{"compound": "clean Mo(110) compared with amorphous TiO2 with an OH density of 4.1 nm⁻²", "system": "initial uptake of MoCl5 after the inhibitor pyridine (100 Pa; a full layer wherever it stays), under 10 Pa of precursor", "method": "transition-state theory on rev-vdW-DF2//r2SCAN+rVV10 (no better than guessing on published processes)", "remark": "this method missed its lab check on sticking probabilities; first steps on ideal surfaces, not a film's selectivity; one patch of a glass that a learned potential made; this approach missed its lab check on selectivity; uptake on Mo(110) may be too high", "log10 of the Mo(110)/TiO2 uptake rate ratio at 250 °C": 0.3}